Computed values

When RbMnTc<sub>2</sub>O<sub>8</sub> [P-3] is calculated with HSE06 hybrid DFT, the computed single-spin-channel band gap is 2.58 eV.

When C<sub>32</sub>H<sub>40</sub>N<sub>2</sub>S<sub>2</sub> [P-1] is calculated with r2SCAN+rVV10, the electron m* at 31° relative to [1−11] is 0.90 m₀ and the electron m* at 9° relative to [11−1] is 3.1 m₀.

When CrRh<sub>6</sub>Ga [P4/mmm] is calculated with r2SCAN meta-GGA, the volume dependence of the magnetic moment, ∂ln m/∂ln V is 2.80 and the bulk modulus (K) is 238 GPa.

We ran r2SCAN+U on pyrochlore Y<sub>2</sub>V<sub>2</sub>O<sub>7</sub> and found that its per-atom electron population of the occupied Y(4d) states is 1.1, its Y 4d-band center vs. VBM (occupied states) is -4.20 eV, its per-atom electron population of the occupied V(3d) states is 2.9, its V 3d-band center vs. VBM (occupied states) is -3.44 eV, its per-atom electron population of the occupied O(2p) states is 4.9 and its O 2p-band center vs. VBM (occupied states) is -3.55 eV.